First-principles data

HSE06 run on ordered Mg0.75Hg0.25S in P-43m, ε_biax = +2% in the (110) plane finished: calculated bandgap = 2.78 eV
PBEsol run on Ta2NbCN2 in Ama2 finished: calculated bandgap = 0.00 eV
r²SCAN run on K2NaTiOF5 in I4mm finished: calculated bandgap = 4.61 eV
PBEsol+D3(BJ) run on AuCl in I41/amd, -1.5% biaxial strain in the (001) plane finished: calculated bandgap = 1.86 eV
PET-OMat-S+D3(BJ) (machine-learned potential) run on Na2GeMoN4 in I-4, under uniaxial strain of -1.6% in the [001] direction finished: ΔE vs. the undeformed cell = 0.647 meV/atom, uniaxial stress (+ tensile, − compressive) = -0.898 GPa
HSEsol run on Ru10SiGe in C2/m (remark: doubtful: the cell and its end members may not have kept one structure) finished: ΔE_mix vs. Cmmm Ru5Si and Cmmm Ru5Ge = 1.842 meV/atom
HSE06 run on MnFe2Si in Fm-3m finished: magnetic moment per atom = 2.22 μB per atom; vs experimental value: saturation moment per atom = 0.6 μB (L2_1, 5 K, bulk, prepared at 900 C)
HSE12s run on Ca2PtSe in R-3m finished: calculated bandgap = 1.38 eV
PBEsol run on LaHf2Zn3In6 in C2/m (remark: doubtful) finished: ΔE_mix vs. P4/mmm HfZnIn2 and P4/mmm LaZnIn2 = 8.994 meV/atom
PBEsol run on Mg6LaTi in P4/mmm (remark: not the ground state) finished: C13 = 29.99 GPa, C33 = 59.63 GPa, C44 = 43.81 GPa, Poisson's ratio from the Hill-averaged bulk and shear moduli = 0.219, longitudinal wave velocity of the polycrystalline aggregate = 5.129 km/s, speed of sound (shear waves, polycrystal) = 3.077 km/s
r²SCAN run on Ta3MoAs4 in C2 finished: wavenumber of the lowest-lying optical phonon at the Brillouin zone centre (negative if imaginary) = 108.6 cm-1
r²SCAN run on Ba2CrNbS5O in I4mm (remark: not the ground state) finished: volume per atom = 21.1 Å^3/atom